Computed values

* an O vacancy in amorphous In-Ga oxide (In:Ga = 1:2), 180-atom sample no. 7, Fermi level at the conduction band minimum, against ½O2: DD-PBE0 (remark: a learned potential made the glass; not checked against measurements) formation energy of the most stable site plus percolation barrier for migration, charge +2 4.98 eV
* hydrogen interstitial (H_i) in a-In-Ga-Zn-O with In:Ga:Zn = 10:1:1, 177-atom cell, configuration 6, Fermi energy at the conduction band edge, ½H2 reference: HSE06 (remark: a learned potential made the glass; the activation energy is too high, to judge by measurements) formation energy of the most stable site plus percolation barrier for migration, charge +1 -0.18 eV
* interstitial H in amorphous In-Zn oxide (In:Zn = 1:5), mean over samples, Fermi level at the conduction band minimum, against ½H2: r2SCAN (remark: a learned potential made the glass; the activation energy is too high, to judge by measurements) formation energy of the most stable site plus percolation barrier for migration, charge +1 -0.13 eV
* interstitial H in amorphous InGaZnO4 (cooled at 3 K/ps), 168-atom sample no. 2, Fermi level at the conduction band minimum, against ½H2: HSE06 (relaxed in HSE06) (remark: a learned potential made the glass; the activation energy is too high, to judge by measurements) formation energy of the most stable site plus percolation barrier for migration, charge +1 0.51 eV
* V_O in a-In-Ga-Zn-O (In:Ga:Zn = 3:1:1), 168-atom cell, configuration 5, Fermi energy at the conduction band edge, ½O2 reference: HSE06 (relaxed in HSE06) (remark: a learned potential made the glass; not checked against measurements; corrected for the glass's own relaxation) formation energy of the most stable site plus percolation barrier for migration, charge +2 3.01 eV
* hydrogen interstitial (H_i) in a-In-Ga-Zn-O with In:Ga:Zn = 1:2:1, 171-atom cell, configuration 6, Fermi energy at the conduction band edge, ½H2 reference: HISS (remark: a learned potential made the glass; the activation energy is too high, to judge by measurements) formation energy of the most stable site plus percolation barrier for migration, charge +1 0.91 eV
* interstitial H in amorphous In-Ga-Zn oxide (In:Ga:Zn = 2:3:1), 174-atom sample no. 4, Fermi level at the conduction band minimum, against ½H2: HSE06 (remark: a learned potential made the glass; the activation energy is too high, to judge by measurements) formation energy of the most stable site plus percolation barrier for migration, charge +1 0.28 eV
* H interstitial in an amorphous In-Ga mixed oxide (In:Ga = 3:1 by moles of metal), 180-atom cell, configuration 7, Fermi energy at the conduction band edge, ½H2 reference: HSE06 (relaxed in HSE06) (remark: a learned potential made the glass; the activation energy is too high, to judge by measurements) formation energy of the most stable site plus percolation barrier for migration, charge +1 0.03 eV
* oxygen vacancy in amorphous Ga–Zn–O (Ga:Zn = 5:1), 174-atom cell, configuration 1, Fermi energy at the conduction band edge, ½O2 reference: HSE06 (relaxed in HSE06) (remark: a learned potential made the glass; not checked against measurements; corrected for the glass's own relaxation; a lower path may be missing) formation energy of the most stable site plus percolation barrier for migration, charge +2 5.25 eV
* H interstitial in an amorphous Ga-Zn mixed oxide (Ga:Zn = 1:2 by moles of metal), 156-atom cell, configuration 3, Fermi energy at the conduction band edge, ½H2 reference: HSE06 (remark: a learned potential made the glass; the activation energy is too high, to judge by measurements) formation energy of the most stable site plus percolation barrier for migration, charge +1 0.74 eV
* hydrogen interstitial (H_i) in a-In-Ga-Zn-O with In:Ga:Zn = 2:1:2, 161-atom cell, configuration 1, Fermi energy at the conduction band edge, ½H2 reference: DD-PBE0 (remark: a learned potential made the glass; the activation energy is too high, to judge by measurements) formation energy of the most stable site plus percolation barrier for migration, charge +1 0.49 eV
* V_O in a-In-Ga-Zn-O (In:Ga:Zn = 1:3:2), mean across samples, EF at CBM, reservoir ½O2: DD-PBE0 (remark: a learned potential made the glass; not checked against measurements) formation energy of the most stable site plus percolation barrier for migration, charge +2 5.45 eV
* interstitial hydrogen in amorphous Ga2O3, 180-atom cell, configuration 5, Fermi energy at the conduction band edge, ½H2 reference: HISS (remark: a learned potential made the glass; the activation energy is too high, to judge by measurements) formation energy of the most stable site plus percolation barrier for migration, charge +1 1.70 eV
* an O vacancy in amorphous In2O3, 180-atom sample no. 4, Fermi level at the conduction band minimum, against ½O2: HISS (remark: a learned potential made the glass; not checked against measurements; the highest saddle's energy is only estimated) formation energy of the most stable site plus percolation barrier for migration, charge +2 3.05 eV
* oxygen vacancy in amorphous In–Zn–O (In:Zn = 1:3), 153-atom cell, configuration 2, Fermi energy at the conduction band edge, ½O2 reference: HSE06 (remark: a learned potential made the glass; not checked against measurements) formation energy of the most stable site plus percolation barrier for migration, charge +2 3.12 eV
* hydrogen interstitial (H_i) in a-In-Ga-Zn-O with In:Ga:Zn = 5:1:3, 168-atom cell, configuration 3, Fermi energy at the conduction band edge, ½H2 reference: HSE06 (remark: a learned potential made the glass; the activation energy is too high, to judge by measurements) formation energy of the most stable site plus percolation barrier for migration, charge +1 0.01 eV
* hydrogen interstitial (H_i) in a-In-Ga-Zn-O with In:Ga:Zn = 3:1:2, 168-atom cell, configuration 6, Fermi energy at the conduction band edge, ½H2 reference: HISS (remark: a learned potential made the glass; the activation energy is too high, to judge by measurements; the highest saddle's energy is only estimated; corrected for the glass's own relaxation) formation energy of the most stable site plus percolation barrier for migration, charge +1 0.39 eV
* hydrogen interstitial (H_i) in a-In-Ga-Zn-O with In:Ga:Zn = 4:2:3, 168-atom cell, configuration 4, Fermi energy at the conduction band edge, ½H2 reference: r2SCAN (remark: a learned potential made the glass; the activation energy is too high, to judge by measurements) formation energy of the most stable site plus percolation barrier for migration, charge +1 0.03 eV
* interstitial H in amorphous In-Ga-Zn oxide (In:Ga:Zn = 1:1:4), 156-atom sample no. 3, Fermi level at the conduction band minimum, against ½H2: HSE06 (remark: a learned potential made the glass; the activation energy is too high, to judge by measurements) formation energy of the most stable site plus percolation barrier for migration, charge +1 0.28 eV
* oxygen vacancy in amorphous In–Zn–O (In:Zn = 5:1), 174-atom cell, configuration 1, Fermi energy at the conduction band edge, ½O2 reference: HSE06 (remark: a learned potential made the glass; not checked against measurements) formation energy of the most stable site plus percolation barrier for migration, charge +2 2.35 eV
* interstitial H in amorphous In-Ga-Zn oxide (In:Ga:Zn = 2:1:1), 171-atom sample no. 1, Fermi level at the conduction band minimum, against ½H2: r2SCAN (remark: a learned potential made the glass; the activation energy is too high, to judge by measurements) formation energy of the most stable site plus percolation barrier for migration, charge +1 -0.07 eV
* an O vacancy in amorphous In-Zn oxide (In:Zn = 2:1), 168-atom sample no. 2, Fermi level at the conduction band minimum, against ½O2: HISS (remark: a learned potential made the glass; not checked against measurements; the highest saddle's energy is only estimated) formation energy of the most stable site plus percolation barrier for migration, charge +2 3.08 eV
* hydrogen interstitial (H_i) in a-In-Ga-Zn-O with In:Ga:Zn = 4:1:1, 174-atom cell, configuration 5, Fermi energy at the conduction band edge, ½H2 reference: HSE06 (relaxed in HSE06) (remark: a learned potential made the glass; the activation energy is too high, to judge by measurements) formation energy of the most stable site plus percolation barrier for migration, charge +1 0.01 eV
* oxygen vacancy in amorphous In–Ga–O (In:Ga = 1:1), 180-atom cell, configuration 4, Fermi energy at the conduction band edge, ½O2 reference: r2SCAN (remark: a learned potential made the glass; not checked against measurements; corrected for the glass's own relaxation) formation energy of the most stable site plus percolation barrier for migration, charge +2 3.25 eV